Calculated properties

a-GaZnO (Ga:Zn = 5:1), O atom (bonded to 2 Ga and 1 Zn; to 3 Ga and 1 Zn without the defect; 3.19 Å from the defect) at an O vacancy (charge 0; the missing O was bonded to 2 Ga and 2 Zn; nearest metals Zn at 1.6 Å, Ga at 1.6 Å, Zn at 2.2 Å, Ga at 2.3 Å and Ga at 3.2 Å) by LAK on r2SCAN geometries (remark: such values missed their lab check; a learned potential made the glass) → NQCC C_Q for ¹⁷O 4.90 MHz
layered hexagonal (held flat) AlN with Zn on 8.33% of the cation sites and Ti on 8.33% of the cation sites, stress-free, one quasi-random Al40Zn4Ti4N48 cell by r2SCAN+rVV10 (remark: not checked against measurements) → a-axis lattice parameter 3.313 Å, lattice constant c 4.201 Å
β-phase Si$_3$N$_4$(0001) with 6.0 NH$_2$ and 6.0 NH per square nanometre and H$_2$Se adsorbed on it, coverage 0.67 per nm², reacted: split into SeH (unbound) and H (on N), 1 Se-H bond opened by RPBE-D3//r2SCAN+rVV10 (remark: not checked against measurements; other products may be lower) → ΔE$_{ads}$, reactive, from the gas phase (exothermic < 0) -0.37 eV
O-vacancy defect near the interface of an amorphous HfO$_2$ film on amorphous InGa$_3$Zn$_2$O$_8$, 5.5 Å into the amorphous HfO2 from interface 2, total charge +1, reaction: H in the O vacancy → the vacancy + H on a nearby anion by DFT (r2SCAN) (remark: one path at one site in one model; not checked against measurements) → E$_a$ (forward) 2.25 eV, reverse activation energy 0.22 eV, ΔE$_{rxn}$ 2.03 eV
AlF$_2$(ads) → AlF(ads) + F(ads) on the W(110) surface by RPBE//rev-vdW-DF2 (remark: this method puts whole depositions too far uphill) → reaction energy E$_{rxn}$, non-interacting separate adsorbates 0.27 eV
Cu in Fm-3m, P-P pair (P on Cu's site), 108-site supercell by RPBE on rescaled r2SCAN geometries (remark: not checked against measurements; the two sharing one site, which wasn't tried, may be lower; only an order of magnitude, with no vibrational entropy) → base-10 logarithm of the mass-action constant for pair formation at 100 °C (dilute solution, concentrations per host atom) 1.0, base-10 logarithm of the mass-action constant for pair formation at 400 °C (dilute solution, concentrations per host atom) 0.8
threefold-coordinated Si atom bonded to two Si and one O, close to the interface of HfO$_2$/SiO$_2$ on Si(001), 0.6 Å into the Si from interface 1, the upper (001) face of Si against SiO2, total charge 0, reaction: Si-H + HCl → Si-Cl + H2 by HSE06 + transition-state theory with a kT/h prefactor (remark: one path at one site in one model; the products have a lower arrangement; not checked against measurements) → zero-point-corrected log10 of the reverse reaction rate in s⁻¹ at 125 °C -10.9, zero-point-corrected log10 of the reverse reaction rate in s⁻¹ at 400 °C -0.9
monoclinic hafnium oxide, substitutional Y impurity at the Hf site (Y$_{Hf}$), ground-state configuration in each charge state by hybrid DFT (HSE06) (remark: not checked against measurements) → ΔE$_f$ (q = -1, E$_F$ = E$_{VBM}$) at a hydrostatic volume change ΔV/V$_0$ = -1.5% 143 meV, ΔE$_f$ (q = -1, E$_F$ = E$_{VBM}$) at a hydrostatic volume change ΔV/V$_0$ = +1.5% -135 meV, formation energy at -2% (001) biaxial strain relative to the unstrained crystal, charge state -1, Fermi level at the valence band maximum 343 meV, formation energy at +2% (001) biaxial strain relative to the unstrained crystal, charge state -1, Fermi level at the valence band maximum -290 meV, change in defect formation energy at -1% strain under uniaxial stress along [100], charge state -1, Fermi level at the VBM 78 meV, change in defect formation energy at +1% strain under uniaxial stress along [100], charge state -1, Fermi level at the VBM -80 meV